Computed values

| Formula | Space group | Case | Theory | Remark | Result |
|---|---|---|---|---|---|
| tetragonal Cu2AgNi (100) surface | I4/mmm | 3.7 Å thick film | r2SCAN+rVV10 | doubtful | WF 4.55 eV |
| Ti2TaNi | P4/mmm | (110) surface, 8.4 Å film | DFT-r2SCAN | - | mean nearest-neighbor separation 2.519 angstrom; film thickness measured between the outermost atomic centers 6.320 angstrom; closest atom–atom distance 2.408 angstrom |
| trigonal InCuCa | P31m | neutral Cu_In, 27-atom supercell | r2SCAN+SOC | - | D(E) averaged from about 0.4 eV below to about 0.4 eV above EF 0.522 states/eV per atom |
| orthorhombic Al4CuPdSc2 | Amm2 | - | DFT-PBEsol | - | volume per atom 16.5 Å3/atom |
| monoclinic Y4SrSe5 (110) surface | C2/m | 7.7 Å thick film | BEEF-vdW | - | WF 3.57 eV |
| tetragonal Si5CGe4 | I-4 | silicon-site vanadium (next to 1 C), 1/15 substitution | WC | - | M_tot per cell 1 Bohr magnetons; highest spin magnetic moment among all atomic sites 0.990 Bohr magnetons |
| monoclinic Mo3WS7Te | Pm | neutral Te_i, relative to the pure elements, supercell of 24 atoms | SCAN+rVV10 | doubtful: it includes the strain energy of another functional's geometry | E_form 3.00 eV |
| trigonal Rh5Ru7 | P3m1 | Fe_Rh (site 4 of 5), x_Fe = 6.67% | DFT-HSE06 | - | highest spin magnetic moment among all atomic sites 3.648 Bohr magnetons |
| rhombohedral AlIn4N2As3 | R3m | - | DFT-PBEsol | - | formation energy from the elements -0.04 eV per atom |
| cubic CdO2 | - | - | WC | - | bulk elastic modulus 126 GPa |
| orthorhombic AlGaN2 (010) surface | Pna21 | 9.4 Å thick film | WC | - | E_vac − E_CBM 3.38 eV |
| orthorhombic Cr4N (010) surface | Fdd2 | 6.9 Å thick film | PET-OMat-S (machine-learned potential) | - | surface energy γ 2.79 J/m^2 |
| tetragonal InPtMg (100) surface | I4mm | 5.2 Å thick film | BEEF-vdW | - | WF 4.27 eV |
| orthorhombic Ti3SiO8 | Immm | - | SCAN | doubtful: it includes the strain energy of another functional's geometry | formation energy from the elements -3.26 eV per atom |
| tetragonal BiSrSe2F | P4/nmm | - | rVV10 | - | volume per atom 26.0 Å3/atom |
| HfSnPt2S8 | P1 | neutral S-on-Pt antisite (site 2 of 2), 24-atom cell | LC-ωPBE | - | theoretical max. energy gap near EF 5.943 eV; theoretical occupied-unoccupied gap 5.943 eV |
| Sn3PtS3Se5 | P3m1 | Bi substituting for Sn (site 2 of 3), 1 in 9 | r2SCAN+rVV10 | - | a-axis lattice constant 3.764 angstrom; cell length c 23.21 angstrom; mean distance between the dopant and its 6 nearest neighbours 2.806 angstrom; relative change in volume per atom -0.345 % |
| monoclinic VMoS4 | Cm | ultrathin sheet, 2-layer stack | DFT-r2SCAN | - | D(E) averaged from about 0.2 eV below to about 0.2 eV above EF 0.474 states/eV per atom |
| rhombohedral Zn3Sc4Si | R-3m | neutral Sc_Zn (next to 8 Sc, 3 Si and 3 Zn), 32-atom supercell | optB88-vdW | - | D(E) averaged from about 0.4 eV below to about 0.4 eV above EF 0.861 states/eV per atom |
| Y2NiZn | P4/mmm | (110) surface, 9.7 Å film | DFT-PBEsol | - | WF 3.29 eV |
| orthorhombic CuSbTe | Pnma | Mn_Cu, 1/8 substitution | DFT-HSE06 | doubtful: it includes the strain energy of another functional's geometry | substitution energy 0.16 eV |
| tetragonal AgHfGe2 | P4/nmm | Si_Ge (next to 4 Ge and 4 Hf), 1/16 substitution | DFT-PBEsol | - | D(E) averaged from about 0.4 eV below to about 0.4 eV above EF 0.391 states/eV per atom |
| orthorhombic Al3TaLaSr3O12 | Amm2 | Ga_Al (site 2 of 2), 1/6 substitution | DFT-HSE06 | - | D(E) averaged from about 0.4 eV below to about 0.4 eV above EF 0.318 states/eV per atom |
| orthorhombic ZnBeTe2 (010) surface | Pna21 | 12.4 Å thick film | HSE12 | - | ionization potential 5.95 eV |
| orthorhombic ReNb2TaS8 | Imm2 | - | r2SCAN+D3(BJ) | - | a-axis lattice constant 3.268 angstrom; cell parameter along the b axis 24.18 angstrom; cell length c 5.660 angstrom |
| monoclinic Zn4HgS3Te2 | Cm | - | DFT-HSE06 | - | a-axis lattice constant 13.49 angstrom; cell parameter along the b axis 4.115 angstrom; cell length c 10.05 angstrom; crystallographic density Dx 5.549 g/cm^3; mean nearest-neighbor separation 2.430 angstrom; cell angle beta (conventional cell) 119.2 deg |
| tetragonal AlCu4 (101) surface | I4/m | 9.2 Å thick film | PET-OMat-S (machine-learned potential) | - | surface energy γ 1.69 J/m^2 |
| Ba2TiO4 | P21/c | Fe substituting for Ti, 1 in 4 | DFT-r2SCAN | - | theoretical max. energy gap near EF 1.052 eV; theoretical occupied-unoccupied gap 1.052 eV |
| monoclinic PdPtBa2 (100) surface | P21/m | 17.1 Å thick film | WC | doubtful: it includes the strain energy of another functional's geometry | surface energy γ 0.80 J/m^2 |
| monoclinic ZnCdMgSe2S | C2 | - | DFT (LDA) | - | formation energy from the elements -0.85 eV per atom |
| tetragonal GaTaSc | P4/nmm | Si_Ga, 1/8 substitution | DFT (LDA) | doubtful: it includes the strain energy of another functional's geometry | substitution energy -0.71 eV |
| tetragonal ZnMg3Ba4 | P4/mmm | - | DFT-r2SCAN | - | D(E) averaged from about 0.4 eV below to about 0.4 eV above EF 0.900 states/eV per atom |